SiCl2(OSiH3)(g) dissociating to SiCl2(g) and SiH3O(g); PBE0-D3(BJ)//ωB97X-D3(BJ) (remark: not checked against measurements); bond dissociation energy at 0 K: 3.79 eV
gas-phase dissociation ZrCpF2 → ZrCpF + F; r2SCAN-D4//ωB97X-D3(BJ) (remark: not checked against measurements); bond dissociation energy at 0 K: 6.66 eV
the gas-phase dissociation RuOBr3 → RuOBr2 + Br; CCSD(T)//ωB97X-D3(BJ) (remark: not checked against measurements; some of this molecule's thresholds have a large triples correction; a ground state's spin is unsure; spin-contaminated); bond dissociation energy at 0 K: 1.85 eV
gas-phase dissociation TaCl3(NMe2) → TaCl2(NMe2) + Cl; B2GP-PLYP-D3(BJ)//ωB97X-D3(BJ) (remark: not checked against measurements; a ground state's spin is unsure); bond dissociation energy at 0 K: 4.65 eV
gas-phase dissociation (SiMeCl2)2 → CH3SiCl2SiCl2CH2 + H, parent molecule: 1,1,2,2-tetrachloro-1,2-dimethyldisilane; ωB97M-V//ωB97X-D3(BJ) (remark: not checked against measurements); bond dissociation energy at 0 K: 4.34 eV
Co(SiCl3)(CO)4(g) dissociating to Co(SiCl3)(CO)3(g) and CO(g); ωB97M-V//ωB97X-D3(BJ) (remark: not checked against measurements); bond dissociation energy at 0 K: 1.41 eV
gas-phase RuH2F fragmenting into RuHF and atomic hydrogen; ωB97M-V//ωB97X-D3(BJ) (remark: not checked against measurements; a species has a lower, rearranged form; a ground state's spin is unsure); bond dissociation energy at 0 K: 2.45 eV
gas-phase dissociation SiH2(iPr) → SiH2 + iPr; ωB97M-V//ωB97X-D3(BJ) (remark: not checked against measurements); bond dissociation energy at 0 K: 2.31 eV
gas-phase dissociation Zn(OMe) → Zn + OCH3; ωB97M-V//ωB97X-D3(BJ) (remark: not checked against measurements); bond dissociation energy at 0 K: 1.06 eV
gas-phase MgClI fragmenting into MgCl and atomic iodine; B2GP-PLYP-D3(BJ)//ωB97X-D3(BJ) (remark: not checked against measurements); bond dissociation energy at 0 K: 3.35 eV
SiH(OH)2(g) dissociating to SiH(OH)(g) and OH(g); B2GP-PLYP-D3(BJ)//ωB97X-D3(BJ) (remark: not checked against measurements); bond dissociation energy at 0 K: 3.98 eV
the gas-phase dissociation LaH2(NH2) → LaH(NH2) + H; CCSD(T)//ωB97X-D3(BJ) (remark: not checked against measurements); bond dissociation energy at 0 K: 2.93 eV
gas-phase dissociation tBuI → CH3CICH3 + CH3, parent molecule: tert-butyl iodide; ωB97M-V//ωB97X-D3(BJ) (remark: not checked against measurements); bond dissociation energy at 0 K: 3.71 eV
the gas-phase dissociation W(PF3)3 → W(PF3)2 + PF3; r2SCAN-D4//ωB97X-D3(BJ) (remark: not checked against measurements); bond dissociation energy at 0 K: 3.00 eV
gas-phase dissociation CuCp(py) → CuCp + pyridine, py: pyridine; r2SCAN-D4//ωB97X-D3(BJ) (remark: not checked against measurements); bond dissociation energy at 0 K: 1.97 eV
the gas-phase dissociation AlHBr → AlBr + H; B2GP-PLYP-D3(BJ)//ωB97X-D3(BJ) (remark: not checked against measurements); bond dissociation energy at 0 K: 1.48 eV
gas-phase dissociation Ru(CO)(PMe3) → Ru(CO) + PMe3; r2SCAN-D4//ωB97X-D3(BJ) (remark: not checked against measurements; a ground state's spin is unsure); bond dissociation energy at 0 K: 1.93 eV
MgCl(NH2)(g) dissociating to MgCl(g) and NH2(g); B2GP-PLYP-D3(BJ)//ωB97X-D3(BJ) (remark: not checked against measurements); bond dissociation energy at 0 K: 3.48 eV
the gas-phase dissociation TaO2 → TaO + O; B2GP-PLYP-D3(BJ)//ωB97X-D3(BJ) (remark: not checked against measurements); bond dissociation energy at 0 K: 6.86 eV
gas-phase InH3(OH2) fragmenting into InH2(OH2) and atomic hydrogen; ωB97M-V//ωB97X-D3(BJ) (remark: not checked against measurements); bond dissociation energy at 0 K: 3.14 eV
W(CO)4(PF3)(g) dissociating to W(CO)3(PF3)(g) and CO(g); ωB97M-V//ωB97X-D3(BJ) (remark: not checked against measurements); bond dissociation energy at 0 K: 1.86 eV
Mo(CO)2(PF3)(g) dissociating to Mo(CO)2(g) and PF3(g); ωB97M-V//ωB97X-D3(BJ) (remark: not checked against measurements; a ground state's spin is unsure); bond dissociation energy at 0 K: 2.31 eV
the gas-phase dissociation GaH3(OMe2) → GaH2(OMe2) + H; PBE0-D3(BJ)//ωB97X-D3(BJ) (remark: not checked against measurements); bond dissociation energy at 0 K: 3.38 eV
the gas-phase dissociation CF2ClBr → CF2Br + Cl; r2SCAN-D4//ωB97X-D3(BJ) (remark: not checked against measurements); bond dissociation energy at 0 K: 3.29 eV